[r2SCAN+rVV10] KNa2LiBr4 [Cmcm]: mean Bader basin volume (K) = 22.1 Å³, mean Bader basin volume (Na) = 9.6 Å³, mean Bader basin volume (Li) = 3.6 Å³, mean Bader basin volume (Br) = 43.4 Å³
[r2SCAN+rVV10] In2Sn2S5 [C2/m]: mean Bader basin volume (In) = 17.7 Å³, mean Bader basin volume (Sn) = 23.1 Å³, mean Bader basin volume (S) = 28.8 Å³
[r2SCAN meta-GGA] VMoPt2 [Cmmm]: mean Bader basin volume (V) = 9.9 Å³, mean Bader basin volume (Mo) = 13.4 Å³, mean Bader basin volume (Pt) = 17.9 Å³
[r2SCAN meta-GGA] TlMgRu2O8 [C2/m]: mean Bader basin volume (Tl) = 28.1 Å³, mean Bader basin volume (Mg) = 4.7 Å³, mean Bader basin volume (Ru) = 12.4 Å³, mean Bader basin volume (O) = 16.8 Å³
[r2SCAN meta-GGA] RbNi2Se3 [R-3m]: mean Bader basin volume (Rb) = 28.9 Å³, mean Bader basin volume (Ni) = 13.3 Å³, mean Bader basin volume (Se) = 29.7 Å³
[r2SCAN meta-GGA] NaBi3O2(AsO4)2 [P1]: mean Bader basin volume (Na) = 8.7 Å³, mean Bader basin volume (Bi) = 19.2 Å³, mean Bader basin volume (As) = 7.9 Å³, mean Bader basin volume (O) = 15.4 Å³
[r2SCAN+rVV10] wurtzite mercury selenide: mean Bader basin volume (Hg) = 27.3 Å³, mean Bader basin volume (Se) = 30.8 Å³
[r2SCAN meta-GGA] Sr2Pd6Ge [P-3m1]: mean Bader basin volume (Sr) = 16.8 Å³, mean Bader basin volume (Pd) = 20.4 Å³, mean Bader basin volume (Ge) = 15.2 Å³